Computed values

clean NiSi(010) (Pnma setting, b the shortest axis), reaction Ru(tmm)(CO)3 → Ru(tmm)(CO)2* + CO* (Ru(tmm)(CO)3 = tricarbonyl(trimethylenemethane)ruthenium) at a full inhibitor layer of (dimethylamino)trimethylsilane (bound by SiMe3(NMe2) → SiC5H14N* + ½ H2; 0.9 per nm²), 1.13 nm² cell, gas at 10 Pa by transition-state theory on rev-vdW-DF2//r2SCAN+rVV10 (remark: not checked against measurements; the slab has a lower form; with estimated vibrations) -> Arrhenius activation energy E_a with the adsorbed state as initial state, T = 250 °C 0.23 eV, log10 k_fwd (k_fwd in s⁻¹, adsorbed reactant) at 250 °C 10.8, log10 k_r (reverse reaction, k_r in s⁻¹) at 250 °C 3.3, log₁₀ of the forward reaction rate per surface site (s⁻¹) at 250 °C, back reaction ignored 3.1
isolated neutral Ti–Xe atom pair, lowest electronic state found, classical scattering by the repulsive part of the potential, by centre-of-mass energy by scalar-relativistic LDA (remark: not checked against measurements) -> σ_MT(E = 100 eV) 4.88 Å², σ_MT(E = 300 eV) 2.93 Å², σ_MT(E = 1000 eV) 1.49 Å², σ_MT(E = 3000 eV) 0.759 Å²
Nb2N [P-31m], neutral vacant Nb site (Vac_Nb) by RPBE on r2SCAN geometries (remark: not checked against measurements) -> formation energy with μ_Nb = E_bulk(Nb) 2.66 eV
one added water molecule (whole or as two hydroxyls) in amorphous In-Ga oxide (In:Ga = 1:2), mean over sites beside voids by HISS (remark: a learned potential made the glass; not checked against measurements, and a related check on crystals missed) -> energy of two hydroxyls relative to the intact molecule -0.79 eV
Bi6/Ti(0001), lowest form found, unreacted with the surface by DFT-PBEsol (remark: the same calculation in r2SCAN+rVV10 missed its lab check; a larger cell may hold a lower, longer shape; the program warned about an electronic state; the slab's magnetism may be an artefact) -> −E_form per atom of the adsorbed cluster, relative to isolated adatoms (positive = stable) 0.02 eV, dissociation energy for loss of one atom as an isolated adatom -0.09 eV, binding energy per atom relative to free atoms (positive = bound) 4.50 eV, energy to split into supported clusters of 4 and 2 atoms -0.17 eV, energy to split into supported clusters of 3 and 3 atoms -0.35 eV
aqueous conversion of [In(C3H2O4)2(H2O)2]⁻ (octahedral, singlet, ligand bound by 4 carboxyl O) to [In(C3H2O4)2(H2O)3]⁻ (octahedral, singlet, ligand bound by 3 carboxyl O), balanced by liquid water; ligand, in any protonation state: malonate by ωB97M-V/SMD//B3LYP-D4 with no outer waters (remark: not checked against measurements; a structure keeps a stray imaginary mode) -> standard free energy change ΔG° at 25 °C 24.7 kJ mol⁻¹
diamond cubic Si [Fd-3m], substitutional Fe dopant (Fe_Si), charge 0, spin 2, about Cs symmetry, nucleus: Si with 4 Si at 2.34 to 2.36 Å, 3.87 Å from the atom with the most spin, mean of 2 alike by DFT-HSE06 (remark: the isotropic part lacks core polarization) -> ²⁹Si principal hyperfine coupling constant (smallest in magnitude) -3.01 MHz, ²⁹Si principal hyperfine coupling constant (intermediate in magnitude) -3.15 MHz, largest-magnitude principal component of A(²⁹Si) -5.50 MHz
gaseous PdS⁻, doublet, anion of: palladium monosulfide by ωB97X-D3(BJ) -> energy of zero-point vibrations 0.025 eV, harmonic vibrational frequency 397 1/cm
α-cristobalite SiO2(101) surface with a single-silanol density of 4.9 nm⁻², reaction O-AlMeCl* + H2O → O-AlCl(OH)* + CH4 (co-reactant's ligand exchange; following O-H* + AlMe2Cl → O-AlMeCl* + CH4; the grafted Al is bonded to one O and one OH of the surface), 1.63 nm² cell by RPBE//r2SCAN+rVV10 (remark: r2SCAN+rVV10 missed its lab check on barriers) -> activation energy from the adsorbed state 1.21 eV, energy of the transition state above the separated reactants 0.40 eV, barrier for the back reaction of the adsorbed products 1.67 eV
Si–Ge bond oxidation by aqueous H2O2/NH3 in the SiH2(GeH3)-GeH3 cluster model of SiGe, 3 further explicit waters, etchant at 1 mol/L, its parts already together, multistep oxidation by LC-ωPBE-D3(BJ)/SMD//B3LYP-D4 (remark: this method missed its lab check; the change with temperature is unreliable; ωB97M-V's barriers for Ge and SiGe are far above those from measured etch rates) -> log10 of the per-bond transition state theory rate in s⁻¹ at 80 °C with 1 M preformed etchant complex -5.6
ordered Hf0.5Zr0.5O2 [Pc], Hf-site W (W_Hf), net spin 0 μB at charge +2 and 1 μB at charge +1 by DD-r2SCAN -> trap level E_t − E_v (+2/+1) 3.34 eV, trap depth E_c − E_t (+2/+1) 2.99 eV
polar o-HfO2 with 6.25% of the cations replaced by Nd and 1.56% of the O sites left vacant as compensation, (111) film at -2% biaxial strain, one quasi-random Hf30Nd2O63 cell by r2SCAN+rVV10 -> Bader charge of Nd (average) 2.21 e, Bader charge of Hf (average) 2.72 e, Bader charge of O (average) -1.37 e
reaction NH* → H* + N* on Si-terminated TiSi(210) (axes b < c < a) by RPBE//rev-vdW-DF2 (remark: not checked against measurements) -> reaction energy with each species adsorbed separately 0.41 eV
P at an W site in a-WN, mean over sites by DFT-r2SCAN (remark: not checked against measurements; a learned potential made the glass) -> E_f of the substitutional defect relative to bulk P and bulk W 0.98 eV
gaseous NbF5(NHMe2) by PBE0-D3(BJ) -> r_min(Nb–F), centre to ligand 1.846 Å, r_max(Nb–F), central atom to ligand 1.869 Å, Nb-N bond length (central atom to ligand) 2.340 Å, intrinsic atomic orbital charge on the central Nb 2.15 e, net atomic charge of the central niobium atom by Bader partitioning 3.12 e
beta-Si3N4, antisite Si on the N sublattice (Si_N), on the N site with 3 Si neighbours at a mean 1.73 Å, net spin 0 μB at charge +1 and 1 μB at charge 0 by DD-r2SCAN (remark: one charge is never the lowest (negative U)) -> trap level E_t − E_v (+1/0) 4.15 eV, trap depth E_c − E_t (+1/0) 2.80 eV
MoI2* dissociation to MoI* + I* at the (321) surface of molybdenum by rev-vdW-DF2 (remark: DFT didn't follow the whole path) -> r(Mo···I) of the scissile bond in the transition structure 2.91 Å, abs(ν_imag) at the TS, rigid slab 16 1/cm, Bader charge on the adsorbate in the transition state (net) -0.74 e, ΔZPE‡ (forward) 0.00 eV
Pt-doped Rh(110) (one substitutional dopant, site 4.0 Å below the surface) by RPBE on rescaled rev-vdW-DF2 geometries (remark: the same calculation in rev-vdW-DF2 missed its lab check on pure metals) -> E_sub (Pt replacing Rh, solid Pt and Rh as references) -0.05 eV, solute segregation energy (zero at the corresponding site 5.2 Å deep, negative where this site is more stable) 0.00 eV
amorphous InGaZnO4, O atom (bonded to 1 In, 1 Ga and 1 Zn; to 1 In, 2 Ga and 1 Zn without the defect; 2.74 Å from the defect) at an O vacancy (charge +2; the missing O was bonded to 1 Ga and 2 Zn; nearest metals Zn at 2.0 Å, Zn at 2.0 Å, Ga at 2.6 Å, Ga at 2.9 Å and In at 3.7 Å) by HSE06 on r2SCAN geometries (remark: such values missed their lab check; a learned potential made the glass; includes a lasting rearrangement of the glass) -> oxygen-17 quadrupolar coupling C_Q 4.36 MHz
polar o-ZrO2 with 6.25% of the cations replaced by Gd and 1.56% of the O sites left vacant as compensation, clamped to the polar phase's (001) plane at +2% biaxial strain, in its own lowest orientation, one quasi-random Zr30Gd2O63 cell by DFT-r2SCAN (remark: not checked against measurements; 4f levels left out) -> calculated bandgap (counting any defect levels) 3.97 eV
Al2O3(0001) (α phase, clean surface), surface O atom (bonded to 5 Al; 2.1 Å below the adsorbate-free surface's top heavy atom; one of 3 alike) beside the adsorbed product of the step SiMe2(NMe2)2 → SiMe2(NMe2)* + NMe2*, coverage 0.73 per nm² by r2SCAN+rVV10 (remark: the product may have lower forms) -> shortest O–Al bond 1.88 Å, longest O–Al bond length 2.26 Å
isolated neutral Ni–Ta atom pair, lowest electronic state found, relative to the separate atoms by scalar-relativistic LDA (remark: not checked against measurements; lacks spin-orbit coupling, which matters here) -> pair potential V(r) at r = 1.6 Å 0.404 eV, pair potential V(r) at r = 1.8 Å -3.463 eV, pair potential V(r) at r = 2 Å -4.579 eV
gas-phase reaction MgClI⁻ → MgI⁻ + Cl by ωB97M-V//ωB97X-D3(BJ) (remark: not checked against measurements) -> dissociation energy D_0 4.04 eV
clean (0001) surface of ruthenium, reaction [C4H11O3P]* + Ru(chd)(CO)3 → [C4H11O3P]Ru(chd)(CO)2* + CO (Ru(chd)(CO)3 = tricarbonyl(1,3-cyclohexadiene)ruthenium) at a full inhibitor layer of butylphosphonic acid (bound by BuPO3H2 → PC4H10O3* + ½ H2; 5.7 per nm²), 1.57 nm² cell by r2SCAN+rVV10 (remark: not checked against measurements; from a constrained structure, not a true saddle; the reference layer relaxed to a lower form) -> saddle-point energy relative to the isolated reactants 7.44 eV, activation barrier from the adsorbed state 7.93 eV